Calculated properties

According to r2SCAN, orthorhombic Ba2PtAg3 (space group Fmmm) has a V_zz(Pt) of 17.8 ×10²¹ V/m² and an asymmetry parameter of the electric field gradient at Pt of 0.16.

According to r2SCAN+rVV10, SiO2(100) (I-42d) with a tetragonal NbGa3(101) overlayer (remark: this method failed a lab check: work of separation) has an interface separation energy of 0.99 J/m^2.

According to r2SCAN, the 197Au Mössbauer spectrum of hexagonal Zr3Ni2AuAl3 (space group P-62m) has a Mössbauer quadrupole splitting of gold of -1.20 mm/s, a V_zz(Au) of -11.3 ×10²¹ V/m² and an asymmetry parameter of the electric field gradient at Au of 0.00.

According to HSE06+SOC, p-type carriers in orthorhombic CuRhSnS4 (space group Imma) has a maximum PF/τ at 300 K of 16 ×10¹⁰ W/(m K² s), a maximum PF/τ at 600 K of 41 ×10¹⁰ W/(m K² s) and a maximum PF/τ at 900 K of 58 ×10¹⁰ W/(m K² s).

At the r2SCAN level, hexagonal PuPtIn (space group P-62m) shows a V_zz(In) of 1.52 ×10²¹ V/m², an absolute value of the nuclear quadrupole coupling constant of indium of 28.4 MHz and a highest-frequency In NQR line of 4.65 MHz.

According to r2SCAN+rVV10 with HSE06 band edges, tetragonal CuAlS2(101) on top of tetragonal ZnGeP2(101), coincidence cell 2 (remark: this method missed its lab check) has a conduction band offset E_c(CuAlS2) − E_c(ZnGeP2) of 0.43 eV.

According to r2SCAN, tetragonal CaPd2PtB (space group P4mm) has a V_zz(Pt) of -22.5 ×10²¹ V/m² and an asymmetry parameter of the electric field gradient at Pt of 0.00.

According to r2SCAN, monoclinic strontium sulfate (space group P2_1/c) (at 600 K) has a κ_L ∥ a (within one 100 nm grain) of 1.4 W/m·K and a κ_L along b in a single 100 nm grain of 1.1 W/m·K.

According to r2SCAN, tetragonal Y2ScIr2 (space group P4/mbm) has a V_zz(Ir) of -16.3 ×10²¹ V/m², an asymmetry parameter of the electric field gradient at Ir of 0.19, an absolute value of the nuclear quadrupole coupling constant of iridium of 322 MHz and a highest-frequency Ir NQR line of 162 MHz.

According to r2SCAN+SOC, orthorhombic ScFeGe (space group Pnma) has an orbital magnetic moment of iron with spins along the b axis of 0.063 Bohr magnetons and a Fe orbital magnetic moment (spin quantization axis along a) of 0.062 Bohr magnetons.

At the r2SCAN level, the 193Ir Mössbauer spectrum of cubic SrIrF6 (space group Fm-3m) shows a Mössbauer quadrupole splitting of iridium of -7.30 mm/s, a V_zz(Ir) of -47.3 ×10²¹ V/m² and an asymmetry parameter of the electric field gradient at Ir of 0.00.

According to r2SCAN, orthorhombic Mn4ZnGa3 (space group Pmmm) has a convex hull distance ΔE_hull of 16 meV/atom.

According to r2SCAN, cubic ScNi4Ag (space group F-43m) has a magnon stiffness of 322 meV Å² and an exchange constant A of 2.1 pJ/m.

At the r2SCAN level, Zr4FePt (space group P4/mcc) shows a V_zz(Pt) of -17.7 ×10²¹ V/m² and an asymmetry parameter of the electric field gradient at Pt of 0.00.

According to r2SCAN+SOC, monoclinic strontium manganite (space group C2/c) has an orbital magnetic moment of manganese with spins along the b axis of -0.011 Bohr magnetons and an orbital moment of Mn with magnetisation in the [1 0 0.14] direction of -0.011 Bohr magnetons.

At the r2SCAN level, trigonal Nb3Fe8Pt (space group P3m1) shows a V_zz(Pt) of -0.44 ×10²¹ V/m² and an asymmetry parameter of the electric field gradient at Pt of 0.00.

According to r2SCAN+rVV10, the 193Ir Mössbauer spectrum of triclinic CoIrCl6 (space group P1) has a Mössbauer quadrupole splitting of iridium of 0.76 mm/s, a V_zz(Ir) of 4.70 ×10²¹ V/m² and an asymmetry parameter of the electric field gradient at Ir of 0.56.

According to r2SCAN+rVV10 with HSE06 band edges, tetragonal NbP(001)/tetragonal Ba3In2O6(001) (remark: this method failed a lab check: a barrier's change between two metals on one substrate) has a barrier height Φ_Bn of 0.78 eV and a barrier height Φ_Bp of 1.33 eV.

According to r2SCAN+SOC, CaFeRuAs2 (space group I-4m2) has an orbital moment μ_L of Fe with magnetisation parallel to [1 −1 0] of 0.070 Bohr magnetons, an orbital moment μ_L of Ru with magnetisation parallel to [1 −1 0] of 0.015 Bohr magnetons, an orbital moment μ_L of Fe with magnetisation parallel to [110] of 0.073 Bohr magnetons and an orbital moment μ_L of Ru with magnetisation parallel to [110] of 0.000 Bohr magnetons.

At the r2SCAN level, orthorhombic ScCr2C2 (space group Fddd) (remark: The state that began with all its spins parallel has moments of quite other sizes, and lies 8.2 meV per spin above this order in r2SCAN, which is far more than in the model. So its spins don't follow the model, and none of these values can be relied on) shows a Curie–Weiss temperature of 310 K.

At the r2SCAN level, Mg2MnTcN4 (space group P2) shows a minimum Mn–N interatomic distance of 2.01 Å, a minimum Tc–N interatomic distance of 2.04 Å and a minimum Mg–N interatomic distance of 2.11 Å.

According to r2SCAN, Y3Au2Ge4 (space group C2/m) has a V_zz(Au) of 20.8 ×10²¹ V/m², an asymmetry parameter of the electric field gradient at Au of 0.11, an absolute value of the nuclear quadrupole coupling constant of gold of 275 MHz and a highest-frequency Au NQR line of 138 MHz.

According to r2SCAN+SOC, tetragonal Ti2CrIr2AuAl2 (space group P-4m2) has a magnetocrystalline anisotropy energy per unit volume of 0.25 MJ/m³ and a magnetic anisotropy ΔE of 0.18 meV per magnetic atom.

According to r2SCAN with HSE06 band edges, Ni on Mg's site in AgMgVO4 (space group Pnma) (in equilibrium with the phases into which the crystal would decompose) has an E_f(q = 0, E_F = E_VBM) of 0.18 eV.

At the HSE06+SOC level, p-type carriers in monoclinic Al(OH)2Cl·2H2O (space group C2/c) (remark: The holes are so heavy that they may hop rather than move in bands, which the calculation assumes) shows a S (900 K, doping 1e+18 cm⁻³) of 911 μV/K, a S (900 K, doping 1e+19 cm⁻³) of 712 μV/K, a S (900 K, doping 1e+20 cm⁻³) of 514 μV/K and a S (900 K, doping 1e+21 cm⁻³) of 316 μV/K.

According to r2SCAN with HSE06 band edges, rhombohedral lanthanum oxyfluoride has an n-type pinning energy below the conduction band minimum of 0.52 eV.

According to r2SCAN, monoclinic Ba3Sr2Ag2 (space group C2/m) has a density of states at the Fermi level of 0.88 per eV per atom and a γ_bare of 14.56 mJ/(mol K²).

At the r2SCAN+SOC level, monoclinic Mn2VTe4 (space group C2/m) shows an orbital moment of Mn with magnetisation in the [1 0 0.14] direction of 0.035 Bohr magnetons, an orbital moment of V with magnetisation in the [1 0 0.14] direction of -0.052 Bohr magnetons, an orbital moment of Mn with magnetisation in the [0.21 0 1] direction of 0.041 Bohr magnetons and an orbital moment of V with magnetisation in the [0.21 0 1] direction of 0.003 Bohr magnetons.

According to GW (G₀W₀@r2SCAN), CuBe2GaSe4 (space group I-42m) has a calculated direct gap E_g^dir of 3.09 eV, a calculated fundamental gap including spin–orbit effects of 3.03 eV and a calculated smallest same-k valence-to-conduction gap with SOC of 3.03 eV.

At the r2SCAN level, orthorhombic Cd2ZnS3 (space group Imm2) shows a root-mean-square displacement of Cd along one axis at 298 K of 0.127 Å, a root-mean-square displacement of Zn along one axis at 298 K of 0.117 Å and a root-mean-square displacement of S along one axis at 298 K of 0.110 Å.

According to r2SCAN+U, monoclinic CoSO4·H2O (space group C2/c) (at 300 K) has a phononic part of the thermal conductivity of 4.1 W/m·K, an isotopically pure lattice thermal conductivity of 4.1 W/m·K, a lattice thermal conductivity of a polycrystal with 100 nm grains of 3.3 W/m·K, a phonon thermal diffusivity D_ph of 1.7 mm²/s and a heat-capacity-weighted phonon–phonon linewidth in per cent of frequency of 2.4.

At the r2SCAN level, the 193Ir Mössbauer spectrum of tetragonal SrIr4In2Ge4 (space group I-42m) shows a Mössbauer quadrupole splitting of iridium of -2.48 mm/s, a V_zz(Ir) of -16.0 ×10²¹ V/m² and an asymmetry parameter of the electric field gradient at Ir of 0.11.